## surface reaction SiH₂Cl_ads → SiHCl_ads + H_ads on single-crystal W(110)
optB88-vdW//rev-vdW-DF2 results
remark: not checked against measurements
reaction energy with each species adsorbed separately: -0.38 eV

## bare (111)-oriented iridium surface, Si atom (in Cl3Si; bonded to 3 Cl, and to Ir of the surface) of reacted Si2Cl6 (split into Cl2Si (on Ir), Cl3Si (on Ir) and Cl (on Ir)), adsorbed at an areal density of 0.98/nm²
r²SCAN on r²SCAN+rVV10 geometries results
remark: other products may be lower
atoms-in-molecules (AIM) charge on Si in the ground state: 2.44 e
Bader charge of Si with the core hole (hole charge included): 1.49 e
adsorbate's uptake of Bader electrons in response to core ionisation (overstates the charge transfer): 1.30

## ferroelectric LiTaO3 (R3c), B on Ta's site
DD-RSH-CAM results
remark: this charge state isn't settled
nearest-neighbour B–O distance, charge state +4: 1.37 Å
B dopant offset from the lattice site at q = +4: 1.47 Å
nearest-neighbour B–O distance, charge state +3: 1.37 Å
B dopant offset from the lattice site at q = +3: 1.44 Å
nearest-neighbour B–O distance, charge state -2: 1.38 Å
B dopant offset from the lattice site at q = -2: 1.11 Å

## slab of GaN with SiO₂-covered polar faces, O atom (bonded to 3 Si at 1.72 to 1.81 Å; 4.6 Å from the defect's centre; 3.0 Å into the amorphous SiO2 from the interface at the Ga face (0001) of GaN) at an O vacancy (charge +2; 1.2 Å into the amorphous SiO2 from the interface at the Ga face (0001) of GaN) in a stack
HSE06 ΔSCF results
remark: atoms' shifts narrowly missed their lab check; one small model of the interface; atoms move off their sites
XPS binding-energy shift of O 1s from the same atom's defect-free value: 2.86 eV

## W (single atom) / free-standing pristine 1L 1T-TiS₂
RPBE on r²SCAN+rVV10 geometries results
remark: not checked against measurements; a trap on the path costs more to leave; assumes that the spin changes freely
through-plane migration barrier across the sheet from the landing site: 0.60 eV

## Ru_Co defect 3.0 Å beneath the Co/Si-terminated (100) surface of CoSi
RPBE on rescaled rev-vdW-DF2 geometries results
remark: the same calculation in rev-vdW-DF2 missed its lab check on pure metals; the clean slab may be magnetic
Ru-on-Co substitutional formation energy E_form with chemical potentials from the elemental solids (Co ferromagnetic): 0.14 eV

## unsupported 6-cation-layer (010) slab cleaved from ferroelectric o-HfO₂ (Pca21), polar direction c, 3 O → 2 N exchanges at a density of 1 per 26 Å² on each side
HSE06 on r²SCAN+rVV10 geometries results
remark: this method missed its lab check; the k-mesh can miss a band edge
IP (bulk VBM, average of both sides): 8.29 eV

## amorphous Ga2O3, O atom (bonded to 3 Ga; 3.55 Å from the defect) at an O vacancy (charge 0; the missing O was bonded to 3 Ga; nearest metals Ga at 1.6 Å, Ga at 1.6 Å, Ga at 1.9 Å, Ga at 3.4 Å and Ga at 3.5 Å)
HSE06 on r²SCAN geometries results
remark: such values missed their lab check; a learned potential made the glass
¹⁷O quadrupolar coupling constant C_Q: 5.58 MHz